Simulation summary

DFT-PBEsol gives a hexagonal Co-Ni compound Co5Ni(10-10) slab (P-62m, no. 189) (film thickness 11.1 Å) a specific surface energy of 3.06 J m⁻².